Within PET-OMat-S (machine-learned potential), Ti₄Al₃Si₄Ge (space group C2, no. 5) is found to have a volume of 15.2 Å³ per atom.
B substituting for C in niobium hemicarbide (space group P3̄m1, no. 164) (1 out of 9) was studied in DFT (PBE), where its density of states within about 0.4 eV of the Fermi level equals 0.536 states/eV per atom.
A (110)-oriented surface of double perovskite Cs₂AgInF₆ (space group Fm3̄m, no. 225) (film 12.7 angstroms in thickness) was studied in HSE06@PBE, where its electron affinity equals 3.42 eV.
hexagonal GaTe (space group P63/mmc) was studied in PBEsol+D3, where its density of states within about 0.2 eV of the Fermi level equals 0.027 states/eV per atom.
Within DFT (PBE), a (001) film of CoPt (~9 Å slab cut parallel to {10-10} of the hexagonal parent structure, with Fe occupying the outermost Pt sites) is found to have a net magnetic moment of 1.69 μB per atom.
Ta substituting for Ti in inverse perovskite Ti₃InC (dopant: Ta, 16.7%) was studied in revPBE, where its density of states within about 0.4 eV of the Fermi level equals 0.750 states/eV per atom.
Within SCAN, a (010)-oriented surface of ordered In₀.₄Ga₀.₄Al₀.₂As (space group Cm, no. 8) (film 4.1 angstroms in thickness) is found to have an electron affinity of 3.66 eV.
A (110)-oriented surface of B2 ScRu (film 9.0 angstroms in thickness) was studied in DFT (PBE), where its calculated band gap equals 0.00 eV.
LiAlO2 (space group P41212) was studied in DFT (PBE), where its calculated smallest direct gap equals 4.679 eV.
Within DFT (PBEsol), Mg2SnSiN4 (space group Pc) (remark: doubtful) is found to have a hole mass (harmonic mean over directions) of 1.948 m_e.
Within DFT (PBEsol), LuIn3Al4O12 (space group R3) is found to have a mean electron effective mass of 0.31 electron masses.
Al4As3PO16 (space group I-4) was studied in DFT (PBEsol), where its energy of mixing from AlAsO4 and AlPO4 in the I-4 structure equals 1.568 meV/atom.
A (0001)-oriented surface of samarium metal (space group P6₃/mmc, no. 194) (film 6.1 angstroms in thickness) was studied in DFT (PBE), where its density of states within about 0.2 eV of the Fermi level equals 7.411 states/eV per atom, its spin polarisation near the Fermi level equals 84.30 % and its largest spin moment on one atom equals 5.719 μB.
Within DFT (LDA), CuAlSSe (space group R3m) is found to have a calculated widest gap near the Fermi level of 0.256 eV and a calculated gap between filled and empty levels of 0.256 eV.
Co₂CuAg (space group P6̄m2, no. 187) was studied in MACE-MPA-0 (machine-learned potential), where its elastic constant C44 equals 40.45 GPa and its Poisson's ratio (Hill average) equals 0.339.
Experimentally, InAs (F-43m) has a surface energy of 0.43 J/m² (single crystal, (110) face, indentation). Within WC, the (10-10) surface of wurtzite InAs (space group P63mc) (14.9 Å film) (remark: doubtful: it includes the strain energy of another functional's geometry) is found to have a surface energy of 0.47 J/m².